Within LDA, ZnCd<sub>5</sub>Se<sub>3</sub>TeS<sub>2</sub> in Pm (remark: doubtful: it includes the strain energy of another functional's geometry) is found to have a ZnCd<sub>5</sub>Se<sub>3</sub>Te<sub>3</sub>–ZnCd<sub>5</sub>Se<sub>3</sub>S<sub>3</sub> mixing energy (Pm endmembers as reference) of 10.44 meV atom⁻¹.